HSE06 on r²SCAN+rVV10 geometries gives the Ga2O3 analogue of monolayer α-In2Se3 (relaxed from a polar start, fourfold metal below and sixfold above) (remark: not checked against measurements) a calculated band gap of 2.98 eV. HSE06 on r²SCAN+rVV10 geometries predicts that polar orthorhombic (Pca21) HfO2 with Sr on 6.25% of the cation sites and Nb on 12.5% of the cation sites (stress-free, one quasi-random Hf26Nb4Sr2O64 cell, uniform polarization reversal with oxygen crossing the cation planes, through Pbcm) has a calculated band gap (at the transition state) of 4.21 eV. DFT-LDA gives Mg-W co-doped m-HfO2 (P21/c), 3.12 cat% Mg and 3.12 cat% W (stress-free, one quasi-random Hf30MgWO64 cell) (remark: not checked against measurements) a calculated band gap (counting any defect levels) of 2.28 eV. HSE06 on r²SCAN+rVV10 geometries predicts that perovskite BaTiO3 with 4 K for Ba and 4 Ta for Ti in 8 formula units (one quasi-random cell, stress-free, space group Cc) (remark: not checked against measurements) has a calculated band gap of 3.46 eV. HSE06 on r²SCAN+rVV10 geometries predicts that the antipolar Pbca phase of HfO2 with Al and Nb substituted on 6.25% and 6.25% of the cation sites, respectively (clamped to the polar phase's (001) plane at 0% biaxial strain, in its own lowest orientation, one quasi-random Hf28Al2Nb2O64 cell) (remark: not checked against measurements) has a calculated band gap (counting any defect levels) of 4.58 eV. HSE06 on r²SCAN+rVV10 geometries gives rock salt ZnO with Li on 16.7% of the cation sites and In on 16.7% of the cation sites (stress-free, one quasi-random Zn32Li8In8O48 cell) (remark: this method missed its lab check) a calculated band gap (counting any defect levels) of 2.72 eV. DFT-LDA gives an α-In2Se3-type monolayer of In2SeTe2 (Se-In-Te-In-Te from the bottom) (relaxed from a polar start, fourfold metal below and sixfold above) (remark: not checked against measurements; rough, as the gap is nearly or fully closed; another form is lower than the polar one; a negative gap means that bands overlap) a calculated band gap of -0.08 eV. HSE06 on r²SCAN+rVV10 geometries predicts that antipolar orthorhombic (Pbca) HfO2 with Y on 12.5% of the cation sites and compensating vacancies on 3.12% of the O sites (clamped to the polar phase's (111) plane at +2% biaxial strain, in its own lowest orientation, one quasi-random Hf28Y4O62 cell) (remark: not checked against measurements) has a calculated band gap (counting any defect levels) of 5.65 eV.